DFT results

Cd₂Sn₂Se₃S (#139) (pressure: 1 GPa) was studied in DFT-r2SCAN, where its lattice constant a equals 5.792 Å, its lattice constant c equals 11.43 Å, its density equals 6.336 g/cm³, its mean distance to the nearest neighbour equals 2.832 Å and its mean distance from the Cd site to its 6 nearest neighbours equals 2.883 Å.